## ZnIrSrO<sub>5</sub> (space group C2/c, #15), neutral oxygen-site vacancy (site 2 of 3), 32-site supercell
PBEsol results
remark: doubtful: the cells may be in different spin or electronic states, so their differences needn't come from the stated change
density of states within about 0.4 eV of the Fermi level: 0.528 states/eV per atom
spin polarisation near the Fermi level: -6.70 %
net spin moment of the cell: 1.377 μB
largest spin moment on one atom: 0.806 μB